lithium bismuthate (No. 167), (112̄0) surface, film thickness 5.4 Å by PBEsol => ionization energy 7.01 eV
Zn4Se2TeS (I-42m), (100) surface, 5.7 Å film by PBEsol => ionization energy 5.77 eV